the reaction Ta((CH3)3CN)(N(CH3)2)3* → Ta((CH3)3CN)(CH3NCH2)(N(CH3)2)2* + H* on Al-terminated Al3Ta(110) was studied in rev-vdW-DF2 (remark: this method puts whole depositions too far uphill), where its reaction energy relative to isolated adsorbed species, without coadsorbate interactions equals 0.06 eV. Within scalar-relativistic r2SCAN, an isolated pair of neutral Ti and Co atoms (lowest electronic state found) is found to have a highest occupied molecular orbital (HOMO) energy at r = 1.1 Å of -3.20 eV, a highest occupied molecular orbital (HOMO) energy at r = 1.2 Å of -3.05 eV, a highest occupied molecular orbital (HOMO) energy at r = 1.3 Å of -3.01 eV, a highest occupied molecular orbital (HOMO) energy at r = 1.4 Å of -2.99 eV, a highest occupied molecular orbital (HOMO) energy at r = 1.5 Å of -2.96 eV and a highest occupied molecular orbital (HOMO) energy at r = 1.6 Å of -2.95 eV.